orthorhombic Pb3S2Se(001) slab [Immm], d_slab = 6.3 Å by PBE -> work function φ 4.18 eV
C16 Zr2Ni(101) slab, d_slab = 6.0 Å by LDA -> work function φ 3.83 eV
HfTiNbN3 [Imm2], (010) surface, 4.4 Å film by r²SCAN -> work function φ 2.63 eV
ZrCuSiP [P4/nmm], (100) surface, 3.6 Å film by PBEsol -> work function φ 4.68 eV
WC-type tungsten mononitride(11-20) slab, d_slab = 7.2 Å by PBE -> work function φ 4.49 eV; vs experimental value: WN (phase not stated): work function = 5 eV
fcc titanium(001) slab, d_slab = 10.3 Å by WC -> work function φ 4.06 eV; vs experimental value: Ti (P63/mmc): work function = 4.33 eV (approximate)
VSnS4, atomically thin sheet by PBEsol -> work function φ 5.92 eV
PdSn [Pnma], (010) surface, 8.0 Å film by PBE -> work function φ 4.33 eV
trigonal WMoN2(11-20) slab [P3m1], d_slab = 7.3 Å by PBEsol -> work function φ 4.25 eV
orthorhombic ditantalum boride(001) slab [Pbcn], d_slab = 8.4 Å by PBEsol -> work function φ 3.84 eV
elemental potassium, (0001) slab, ca. 8 Å thick, outermost potassium exchanged for sodium by PBE -> work function φ 2.66 eV
dicerium trioxide, (0001) slab, ca. 12 Å thick, outermost oxygen exchanged for selenium by PBEsol -> work function φ 5.39 eV
tetragonal ScHfCu2(110) slab [P4/mmm], d_slab = 9.0 Å by PBE -> work function φ 3.72 eV
gupeiite (triiron silicide), (110) facet, d_slab = 7.8 Å by WC -> work function φ 4.65 eV
PbGe [F-43m], (110) surface, 11.4 Å film by LDA (remark: doubtful) -> work function φ 4.36 eV
zirconium chloronitride, substitutional selenium impurity at the chlorine site in a sheet, sublattice concentration 1/8 by PBE (remark: doubtful) -> work function φ 6.55 eV
monoclinic WMoGe2Si2(110) slab [C2/m], d_slab = 12.0 Å by r²SCAN -> work function φ 5.03 eV
monoclinic Li2ScAg2(110) slab [C2/m], d_slab = 3.5 Å by PBEsol -> work function φ 2.82 eV
orthorhombic NbMoPd2Si2(100) slab [Pmn21], d_slab = 7.4 Å by PBE -> work function φ 4.45 eV
monoclinic TiMo5(100) slab [P2/m], d_slab = 5.5 Å by PBE -> work function φ 3.86 eV
CoSe [P63/mmc], (11-20) surface, 7.1 Å film by PBEsol -> work function φ 4.53 eV
tetragonal CuSnO2 [P4mm], atomically thin sheet, 2L by PBE (remark: doubtful) -> work function φ 4.76 eV
elemental antimony, (0001) slab, thickness ≈ 7 Å by LDA -> work function φ 4.69 eV
tetragonal tungsten silicide(001) slab, d_slab = 11.7 Å by r2SCAN+SOC -> work function φ 4.59 eV; vs experimental value: WSi2 (I4/mmm): work function = 4.7 eV (approximate mid-value of reported values)